Computed values

Q: What does r2SCAN meta-GGA give for rhombohedral Ac1 K1 O2 (R-3m)?
A: The cell volume per atom is 20.1 Å³/atom.